Q: What does r²SCAN give for a recoiling Te atom in Sb2Te3 (tetradymite structure, bonded to 6 Sb, 140-atom cell at 0 K, at r2SCAN+rVV10's lattice, kicked along [0.61 -1 0.39 -0.08], 37° from pointing at a bonded neighbour, on a line that passes 1.6 Å from the Te atom 4.0 Å ahead, one trajectory after a recoil of 20.6 eV) (remark: not checked against measurements)?
A: The max. PE over trajectory frames (perfect lattice taken as zero) is 15.52 eV.

Q: What does HSE give for the point defect Ir<sub>Ge</sub> in cristobalite-like germanium diselenide (I-42d)?
A: The zero-phonon line for electron capture in charge state 0 is 1.26 eV, the reorganization energy for electron capture by the q = 0 defect is 0.30 eV, the avg. phonon energy (e⁻ capture at q = 0) is 20 meV, the lower limit on the Huang–Rhys factor for electron capture by a center of charge 0 is 15.2, the classical NMP barrier (e⁻ capture, initial charge state 0) is 0.78 eV and the vertical emission energy for radiative electron capture by the 0 state is 0.96 eV.

Q: What does HSE give for an O vacancy near the interface of monoclinic HfO2(001) on amorphous SiO2 (6.0 Å into the amorphous SiO2 from interface 1, total charge 0, reaction: Si-Si + HF → Si-F + H-Si) (remark: one path at one site in one model; not checked against measurements)?
A: The energy barrier from the initial state to the transition state is 1.91 eV, the reverse activation energy is 2.84 eV and the reaction energy is -0.93 eV.

Task: estimate the transition-state theory on PBEsol with r²SCAN+rVV10's prefactor result for a single molybdenum adatom at the B-type step edge, with its triangular microfacet, on osmium (0001) (remark: the same calculation in r2SCAN+rVV10 missed its lab check on barriers).
Answer: jump rate per path over the step edge to the lower terrace at 25 °C 0.026 s⁻¹, jump rate per path over the step edge to the lower terrace at 100 °C 18 s⁻¹, jump rate per path over the step edge to the lower terrace at 250 °C 32000 s⁻¹ and jump rate per path over the step edge to the lower terrace at 400 °C 2e+06 s⁻¹

Q: What does PBEsol at r²SCAN's lattice give for the Be<sub>Ga</sub>–Si<sub>Ga</sub> center in zinc-blende gallium arsenide (F-43m) (charge 0, Cs symmetry, local vibrational mode: the 3rd highest of 6)?
A: The harmonic wavenumber for a supercell of 64 lattice sites with single-k-point sampling is 422 cm-1.

Task: estimate the r²SCAN+rVV10 result for the etch step (*Si)2(*SiF)GeF → the surface without it + GeF2(g) (GeF2 leaving, with its neighbour's F; Ge in place of the reacting Si atom) on Si(100) 2×1 with both atoms of every dimer bearing one F (periodic surface cell, 1.18 nm² in area) (remark: the saddle covers only part of the step).
Answer: Ge-F separation at the saddle point (bond formed in the reaction) 3.64 Å, interatomic Si-F distance in the activated complex (bond cleaved by the reaction) 1.58 Å, Ge–Si separation at the saddle point (shortest of 3 bonds broken in the reaction) 2.51 Å, length of the longest of 3 scissile Ge-Si bonds in the transition-state geometry 3.74 Å and lower bound on the magnitude of the transition-state imaginary frequency 92 cm-1

Task: estimate the ωB97M-V/SMD//B3LYP-D4 with 12 explicit outer waters and a learned potential's vibrations result for the aqueous conversion of [Ce(C3H6NO2)(H2O)6]²⁺ (square antiprismatic, doublet, ligand bound by 2 carboxyl O) to [Ce(C3H6NO2)(H2O)7]²⁺ (tricapped trigonal prismatic, doublet, ligand bound by 2 carboxyl O) (balanced by liquid water; ligand, in any protonation state: β-alaninate) (remark: not checked against measurements; unsure by about 10 kJ/mol).
Answer: standard Gibbs free energy change at 25 °C 21.0 kJ mol⁻¹

Q: What does r²SCAN+rVV10 give for the reaction Ga-O + H2S → Ga-SH + H-O of one molecule with one Ga-O bond in vitreous Ga<sub>2</sub>O<sub>3</sub> (bond selected as typical, Ga–O distance 2.01 Å, first shell of 6 O for the attacked Ga and 3 Ga for the leaving O, Ga–O–Ga angles involving the bond 107°, 131°) (remark: a learned potential made the glass; other bonds change too)?
A: The zero-point vibrational energy correction for the pre-reactive complex with respect to the separated molecule and glass is 0.13 eV, the ZPE correction to the barrier measured from the separated reactants (free gas and empty glass) is 0.08 eV and the ΔE<sub>ZPE</sub> for the reaction (starting from the free gas and the empty glass) is 0.19 eV.

Q: What does r²SCAN+rVV10 give for the band of the O-H stretch of weakly hydrogen-bonded OH bonded to Si (the 2nd highest in wavenumber of 3 such; 2 modes per cell) at the reacting site after the step O-H* + HfCp2Cl2 → O-Hf(C5H5)2Cl* + HCl on hydroxylated α-cristobalite SiO<sub>2</sub>(101) (single silanols, 4.9 OH/nm²) (computational cell 1.6 nm² in area) (remark: such values missed their lab check in r2SCAN+rVV10; the product may have lower forms)?
A: The lower end of the band's harmonic frequency range is 3722 cm-1 and the position of the band's highest-lying mode in the harmonic approximation is 3740 cm-1.

Task: estimate the rev-vdW-DF2 result for the overall deposition reaction ScI<sub>3</sub>(g) + 5/2 SiH<sub>2</sub>Cl<sub>2</sub>(g) → ScSi(s) + 3/2 SiI<sub>2</sub>(g) + 5 HCl(g) (remark: this method missed its lab check, putting depositions too far uphill).
Answer: electronic energy of reaction 5.93 eV, free energy of reaction, ΔG<sub>r</sub>, at 200 °C and a partial pressure of 1 bar for each gas 4.02 eV, free energy of reaction, ΔG<sub>r</sub>, at 300 °C and a partial pressure of 1 bar for each gas 3.65 eV and free energy of reaction, ΔG<sub>r</sub>, at 400 °C and a partial pressure of 1 bar for each gas 3.28 eV

Task: estimate the r²SCAN ΔSCF result for the Na<sub>Ca</sub>–F<sub>i</sub> center in fluorite calcium fluoride (charge 0, atom: F with 3 Ca at 2.30 to 2.32 Å, 1 Na at 2.50 Å and 1 F at 2.89 Å, 2.5 Å from the defect) (remark: such values missed their lab check, which had only other elements).
Answer: F 1s XPS chemical shift relative to the defect-free host -0.44 eV, F 1s initial-state CLS vs. defect-free bulk -0.45 eV and core-hole screening component of the fluorine 1s XPS chemical shift vs. the defect-free crystal 0.01 eV

Q: What does PBEsol on HSE06 geometries give for the Ga<sub>Sn</sub>–Nb<sub>Sn</sub> center in tetragonal rutile tin dioxide (charge +1, spin 1/2, about Cs symmetry, nucleus: Sn with 6 O at 2.06 to 2.07 Å, 4.67 Å from the atom with the most spin) (remark: the isotropic part lacks core polarization)?
A: The isotropic ¹¹⁹Sn hyperfine coupling constant A<sub>iso</sub> is 27.8 MHz and the ¹¹⁹Sn dipolar hyperfine coupling T (A∥ = a<sub>iso</sub> + 2T) is 0.41 MHz.

Task: estimate the B3LYP-D4/C-PCM result for the second transition state in the aqueous cleavage of the B-N bond of B(NH2)2-NHB(NH2)2 (a cluster model of boron nitride) by F⁻ (3 further explicit waters, etchant at 1 mol/L, associative path; at this point: H transfer).
Answer: internuclear distance of the scissile B–N bond to the leaving group 1.585 Å and magnitude of the imaginary frequency ν‡ 1043 cm-1

Q: What does DD-PBE0 on HSE06 geometries give for the Cl<sub>C</sub>–Ti<sub>Si</sub> center in 4H-silicon carbide (P6<sub>3</sub>mc) (4H polytype, charge -1, spin 1, on the quasi-cubic site of C and the quasi-cubic site of Si, about Cs symmetry, nucleus: Si with 4 C at 1.81 to 1.91 Å, 3.17 Å from the atom with the most spin, mean of 4 alike) (remark: the isotropic part lacks core polarization)?
A: The A<sub>iso</sub>(²⁹Si) is -9.42 MHz and the silicon-29 dipolar hyperfine coupling constant (A∥ − A<sub>iso</sub>)/2 is -0.56 MHz.

Task: estimate the RPBE on r²SCAN geometries result for vacancy-assisted Li migration in cubic trinickel silicide (Pm-3m) (on the Ni sublattice, in a pair with one Ni vacancy) (remark: the same calculation in r2SCAN missed its lab check; an upper bound).
Answer: activation energy of diffusion at a fixed vacancy concentration 0.80 eV

Q: What does r²SCAN give for interstitial H near the interface of SiO2 on relaxed Si0.25Ge0.75(001) (in the Si<sub>0.25</sub>Ge<sub>0.75</sub>, 8.6 Å from interface 1, relaxed at charge +1 with bonds to 1 Ge + 1 Si and at charge -1 with bonds to 1 Si) (remark: one site in one model; the same calculation in HSE06 missed its lab check)?
A: The Fermi level position above the Si<sub>0.25</sub>Ge<sub>0.75</sub> VBM where the stable charge state changes between +1 and -1 is 0.14 eV.

Task: estimate the r²SCAN+rVV10 result for a C atom (in C3H7AlO; bonded to H, O and 2 C) of the adsorbed product of the step O-H* + O-AlMe(OiPr)* → (O)2Al(OiPr)* + CH4 (earlier: AlMe2(OiPr) monomer binds at O-H and loses Me as CH4) on surface-hydroxylated (0001) α-Al<sub>2</sub>O<sub>3</sub> (areal density of bridging OH = 15.3 nm⁻²) (areal coverage of 0.73 per square nanometer) (remark: the product may have lower forms).
Answer: min. C-C bond distance 1.52 Å and max. C-C bond distance 1.53 Å

Task: estimate the HSE06 on r²SCAN geometries result for an In atom (bonded to 5 O; 3.12 Å from the defect) at interstitial H (charge -1; as H on metal; nearest metals In at 1.8 Å, In at 2.3 Å, In at 2.5 Å, In at 3.1 Å and In at 3.1 Å) in In-Zn-O in the amorphous phase (In:Zn at. ratio 5:1) (remark: such values missed their lab check, which had only other elements; a learned potential made the glass; usually not the lowest form at this charge; includes a lasting rearrangement of the glass).
Answer: ¹¹⁵In NMR quadrupolar coupling parameter C_Q 171 MHz

Q: What does r²SCAN+rVV10 give for perovskite CaTiO3 with 1 La for Ca and 1 Sc for Ti in 8 formula units (one quasi-random cell, stress-free, space group P1, pseudocubic axes a ≤ b ≤ c) (remark: this method missed its lab check; the perovskite cell's tilts and polarity may come from its cation order; functionals disagree on how polar it is; the cell is polar, so this may be a frozen ferroelectric's response)?
A: The soft TO mode frequency for E ∥ a is 32 cm-1, the soft-mode frequency along the b axis is 81 cm-1, the frequency of the soft mode polarized along c is 104 cm-1, the a-axis soft-mode contribution normalized to the a-axis ionic dielectric constant is 0.84, the soft-mode fraction of the ionic dielectric constant along b is 0.36 and the Δε<sub>soft</sub>/ε<sub>ion</sub> along c is 0.13.

Q: What does DD-RSH-CAM give for the point defect Mg<sub>i</sub> in rock-salt lead selenide (Fm-3m)?
A: The minimum Mg–Se interatomic distance in charge state +2 is 2.57 Å.

Q: What does rev-vdW-DF2 give for a cyclopentadiene molecule adsorbed on the (100) face of rhodium (remark: this method missed its lab check)?
A: The E<sub>ad</sub> (negative = bound) is -2.64 eV and the formation energy ΔE<sub>f</sub> with respect to gaseous CH<sub>4</sub> and H<sub>2</sub> is 3.36 eV.

Task: estimate the r²SCAN result for vacancy-assisted Be migration in cubic niobium (Im-3m) (on the Nb sublattice, in a pair with one Nb vacancy) (remark: not checked against measurements).
Answer: 3D migration barrier 1.06 eV, E<sub>saddle</sub>,max (solute hops) − E<sub>min</sub> (solute–vacancy pair) 1.06 eV and impurity–vacancy binding energy (positive if attractive) 0.44 eV

Q: What does r²SCAN give for an extra S atom in amorphous Ti42Si8N50 (mean over cells, most stable site half filled in equilibrium with ideal triplet S2 gas) (remark: not checked against measurements; the glass itself settled at a site, which makes this unsure; a most stable site has a host atom moved to another place, and a lower one may have been missed; a cell of the glass isn't fully settled; a site's energy may be too low, if the glass itself settled; a learned potential made the glass)?
A: The gas pressure at 25 °C as log₁₀(p/bar) is -83.5, the gas pressure at 100 °C as log₁₀(p/bar) is -64.8 and the gas pressure at 400 °C as log₁₀(p/bar) is -31.6.

Task: estimate the r²SCAN+rVV10 result for O-deficient orthorhombic Pca2_1 ZrO<sub>2</sub> with uncompensated vacancies on 1.56% of the O sites ((001) film, ε<sub>biaxial</sub> = 0%, Zr<sub>32</sub>O<sub>63</sub> per cell).
Answer: average polar distortion amplitude per anion, measured from the fluorite positions 0.298 Å